[GGA-PBE] ordered In0.5Ga0.5P0.5As0.5 (I212121), -1.5% strain along the [010] axis, no transverse cell relaxation (remark: doubtful: the gap is so narrow that the bands may be inverted): electron effective mass = 0.03 electron masses
[GGA-PBEsol] SiWO5 (Pm) (remark: doubtful): electron effective mass = 4.91 electron masses
[PBE+D3] In2Si2O7 (C2/m), uniaxial strain ε = -1.2% along [100]: electron effective mass = 0.36 electron masses
[PBEsol+U] copper bismuth fluoride CuBiF4 (R-3m) (remark: doubtful): electron effective mass = 1.16 electron masses
[GGA-PBE] α-NaS (P-62m), -3% strain along the [1-100] axis, no transverse cell relaxation: electron effective mass = 0.38 electron masses
[r²SCAN] ordered Mg0.5Zn0.5O (C2/m), (001) plane strained biaxially by +3%, remaining dimensions unchanged: electron effective mass = 0.27 electron masses
[GGA-PBE] lithium gold telluride LiAuTe (Fddd): electron effective mass = 0.38 electron masses
[PW91] PbBi2Se4, sheet, +2% uniaxial strain in its plane, at right angles to a shortest lattice vector: electron effective mass = 0.11 electron masses
[r²SCAN] CsSb2Se4 (P-1), (001) plane strained biaxially by +3%, remaining dimensions unchanged: electron effective mass = 0.56 electron masses
[GGA-PBEsol] ordered KCl0.75Br0.25 (R-3m): electron effective mass = 0.42 electron masses
[GGA-PBEsol] calcium indium arsenide Ca3In2As4 (Pnnm), -3% (010) biaxial strain (remark: doubtful: the gap is so narrow that the bands may be inverted): electron effective mass = 0.05 electron masses
[PBE+SOC] ordered In0.5Ga0.5Te, two-dimensional crystal (remark: doubtful): electron effective mass = 0.12 electron masses